First-principles data

| formula | symmetry | system | functional | remark | result |
|---|---|---|---|---|---|
| orthorhombic PdSi (palladium monosilicide) | #62 | isostructural with MnP, axes chosen so that b < a < c, pulled parallel to [010], only the axial stress nonzero | DFT-r2SCAN | - | minimum eigenvalue of the acoustic tensor at 10% tensile strain 34.9 GPa; minimum eigenvalue of the acoustic tensor at 12.5% tensile strain 2.9 GPa |
| cubic ZrN (zirconium mononitride) | #225 | pulled along [111] under a steady isostatic pressure of 8 GPa, otherwise free to deform, stress and strain zeroed after pressurization | DFT-r2SCAN | past the first instability in r2SCAN | minimum eigenvalue of the acoustic tensor at 22.5% tensile strain -3.1 GPa; minimum eigenvalue of the acoustic tensor at 25% tensile strain -30.1 GPa; minimum eigenvalue of the acoustic tensor at 37.5% tensile strain -127.0 GPa |
| BaF2 | Fm-3m | fluorite-type structure, in tension along [100], other stresses relaxed | DFT-r2SCAN | - | minimum eigenvalue of the acoustic tensor at 10% tensile strain 19.8 GPa; minimum eigenvalue of the acoustic tensor at 15% tensile strain 13.6 GPa |
| ZrC | Fm-3m | in tension along [111], other stresses relaxed | DFT-r2SCAN | - | minimum eigenvalue of the acoustic tensor at 12.5% tensile strain 75.3 GPa; minimum eigenvalue of the acoustic tensor at 15% tensile strain 53.1 GPa |
| CuI | F-43m | in shear on (111) along [11-2], other stresses relaxed | DFT-r2SCAN | - | minimum eigenvalue of the acoustic tensor at 42% shear strain 1.6 GPa |
| ZnO | P63mc | wurtzite structure, under a constant hydrostatic tension of 2 GPa, in tension along [0001], other stresses relaxed, stress and strain counted from the hydrostatic state | DFT-r2SCAN | - | minimum eigenvalue of the acoustic tensor at 15% tensile strain 21.3 GPa |
| cubic GaSb (gallium antimonide) | #216 | pure shear stress on the (111) plane in the [1$\bar{1}$0] direction | DFT-r2SCAN | - | minimum eigenvalue of the acoustic tensor at 24.5% shear strain 3.0 GPa |
| tetragonal TiAl (titanium aluminide) | #123 | L1₀ lattice, sheared in the [1$\bar{1}$0] direction on the (110) plane, remaining stresses relaxed | DFT-r2SCAN | run without spin, though a magnetic state lies lower at the highest stress | minimum eigenvalue of the acoustic tensor at 21% shear strain 15.6 GPa |
| cubic CaO (quicklime) | #225 | pure shear stress on the (001) plane in the [110] direction | DFT-r2SCAN | - | minimum eigenvalue of the acoustic tensor at 24.5% shear strain 11.4 GPa |
| hexagonal Ru (ruthenium metal) | #194 | pure shear stress on the (11$\bar{2}$0) plane in the [0001] direction | DFT-r2SCAN | past the first instability in r2SCAN | minimum eigenvalue of the acoustic tensor at 14% shear strain 37.3 GPa |
| Rh2Si | Pnma | Co2Si-type structure, axes b < a < c, in shear on (010) along [001], other stresses relaxed | DFT-r2SCAN | - | minimum eigenvalue of the acoustic tensor at 21% shear strain 8.6 GPa |
| PtAl2 | Fm-3m | fluorite-type structure, in tension along [211], other stresses relaxed | DFT-r2SCAN | past the first instability in r2SCAN | minimum eigenvalue of the acoustic tensor at 7.5% tensile strain 7.9 GPa |